DFT results

Compound	Symmetry	System	Method	Result
ordered MgS0.5Se0.5	P-4m2, no. 115	+0.5% isotropic strain within the (100) plane	DFT-PBEsol	energy relative to the unstrained cell 0.298 meV/atom; mean in-plane stress, positive in tension 0.414 GPa
GeBi4Te7	P-3m1	-1% biaxial strain in the (0001) plane	rVV10	energy relative to the unstrained cell 1.377 meV/atom; mean in-plane stress, positive in tension -0.638 GPa
Bi4O7	P-1, no. 2	+1.5% isotropic strain within the (100) plane	DFT-r2SCAN	energy relative to the unstrained cell 3.485 meV/atom; mean in-plane stress, positive in tension 2.302 GPa
Al2GaInN4	P-42m, no. 111	(110) biaxial strain, ε∥ = +2.4%, ε⊥ = 0	DFT-r2SCAN	energy relative to the unstrained cell 17.96 meV/atom; mean in-plane stress, positive in tension 9.910 GPa
Hf2NaN3	P-3m1, no. 164	-0.5% isotropic strain within the (0001) plane	DFT-r2SCAN	energy relative to the unstrained cell 0.983 meV/atom; mean in-plane stress, positive in tension -2.525 GPa
InAlP2	I-42d	+1.5% biaxial strain in the (001) plane	DFT (LDA)	energy relative to the unstrained cell 3.414 meV/atom; mean in-plane stress, positive in tension 1.615 GPa
Sr2AsBr	R-3m, no. 166	+1.2% isotropic strain within the (0001) plane	DFT-PBEsol	energy relative to the unstrained cell 1.807 meV/atom; mean in-plane stress, positive in tension 0.746 GPa
IrNaK2H6	Fm-3m, no. 225	+1.6% isotropic strain within the (110) plane	PET-MAD-S 1.6 (machine-learned potential)	energy relative to the unstrained cell 1.386 meV/atom; mean in-plane stress, positive in tension 1.015 GPa
Si7C	Pmm2, no. 25	[010] axis strained uniaxially by -2.4%	Tersoff (force field)	energy relative to the unstrained cell 5.107 meV/atom; uniaxial stress, positive in tension -3.958 GPa
ZnHgCd2Se3S	Pmm2, no. 25	-1.2% isotropic strain within the (001) plane	DFT (LDA)	energy relative to the unstrained cell 1.282 meV/atom; mean in-plane stress, positive in tension -0.670 GPa
Zn2Cd2MgS5	Imm2, no. 44	+1% isotropic strain within the (001) plane	PET-OMat-S (machine-learned potential)	energy relative to the unstrained cell 0.897 meV/atom; mean in-plane stress, positive in tension 0.621 GPa
strontium aluminum niobate (Sr2AlNbO6)	Fm-3m, no. 225	-1% isotropic strain within the (110) plane	DFT (LDA)	energy relative to the unstrained cell 3.187 meV/atom; mean in-plane stress, positive in tension -4.186 GPa
ordered Sc0.5Al0.5N	Pmc21, no. 26	+1.5% [010] uniaxial strain, lateral dimensions fixed	TM	energy relative to the unstrained cell 2.250 meV/atom; uniaxial stress, positive in tension 4.464 GPa
Ga2InP3	I-4m2, no. 119	-3% isotropic strain within the (001) plane	DFT-r2SCAN	energy relative to the unstrained cell 17.07 meV/atom; mean in-plane stress, positive in tension -4.260 GPa
WV4Ti	F-43m, no. 216	-2% isotropic strain within the (001) plane	SevenNet-l3i5 (machine-learned potential)	energy relative to the unstrained cell 7.756 meV/atom; mean in-plane stress, positive in tension -4.279 GPa
Li4NCl	R-3m	+1% biaxial strain in the (0001) plane	DFT (LDA)	energy relative to the unstrained cell 0.816 meV/atom; mean in-plane stress, positive in tension 1.229 GPa
1T-hafnium diselenide	P-3m1, no. 164	applied [1-100]–[11-20] shear of +1.2%	rev-vdW-DF2	energy relative to the unstrained cell 0.528 meV/atom; shear stress 0.573 GPa
alumina (Al2O3)	R3m, no. 160	-1.5% isotropic strain within the (0001) plane	DFT-PBEsol	energy relative to the unstrained cell 7.808 meV/atom; mean in-plane stress, positive in tension -9.063 GPa
AlGa3PAs3	Pmm2, no. 25	-1.5% isotropic strain within the (001) plane	PET-OMAD-S (machine-learned potential)	energy relative to the unstrained cell 3.292 meV/atom; mean in-plane stress, positive in tension -1.616 GPa
wurtzite beryllium sulfide	-	-1% isotropic strain within the (0001) plane	DFT-PBEsol	energy relative to the unstrained cell 2.123 meV/atom; mean in-plane stress, positive in tension -2.414 GPa
Ni5Co	P4/mmm, no. 123	[110] axis strained uniaxially by +1.6%	MACE-MPA-0 (machine-learned potential)	energy relative to the unstrained cell 1.452 meV/atom; uniaxial stress, positive in tension 2.702 GPa
ordered CdS0.25Se0.75	R3m, no. 160	+2% isotropic strain within the (0001) plane	r2SCAN+D3(BJ)	energy relative to the unstrained cell 5.986 meV/atom; mean in-plane stress, positive in tension 1.729 GPa
cubic pyrochlore calcium pyrotantalate	-	[111] axis strained uniaxially by -4.5%	WC	energy relative to the unstrained cell 22.95 meV/atom; uniaxial stress, positive in tension -12.36 GPa
Ag2CdI4	I-42m	+2.4% biaxial strain in the (100) plane	DFT-PBEsol	energy relative to the unstrained cell 1.917 meV/atom; mean in-plane stress, positive in tension 0.340 GPa
GePb2Si2C4Sn	P1, no. 1	[001] axis strained uniaxially by +1%	DFT-PBEsol	energy relative to the unstrained cell 0.998 meV/atom; uniaxial stress, positive in tension 1.994 GPa
Hg4BeSe5	I-4, no. 82	+2% isotropic strain within the (001) plane	DFT-r2SCAN	energy relative to the unstrained cell 3.222 meV/atom; mean in-plane stress, positive in tension 0.963 GPa
CdBeSeTe	Pmm2, no. 25	+1.5% [001] uniaxial strain, lateral dimensions fixed	rMS-RPBEl	energy relative to the unstrained cell 1.202 meV/atom; uniaxial stress, positive in tension 1.196 GPa
Ca2SrAs2	P-3m1, no. 164	+2.4% isotropic strain within the (0001) plane	mBEEF	energy relative to the unstrained cell 8.268 meV/atom; mean in-plane stress, positive in tension 1.712 GPa
MoTa7	Cmmm, no. 65	-2.4% isotropic strain within the (010) plane	EAM (force field)	energy relative to the unstrained cell 14.88 meV/atom; mean in-plane stress, positive in tension -5.511 GPa
BaSiN2	I-42d, no. 122	+2.4% isotropic strain within the (110) plane	SOGGA11	energy relative to the unstrained cell 6.481 meV/atom; mean in-plane stress, positive in tension 3.171 GPa
AgLuFr2Br6	Fm-3m, no. 225	+1.5% [110] uniaxial strain, lateral dimensions fixed	DFT-r2SCAN	energy relative to the unstrained cell 0.920 meV/atom; uniaxial stress, positive in tension 0.536 GPa
Ga2InAlS4Se2	P1, no. 1	[010] axis strained uniaxially by +2.4%	DFT-r2SCAN	energy relative to the unstrained cell 1.931 meV/atom; uniaxial stress, positive in tension 1.053 GPa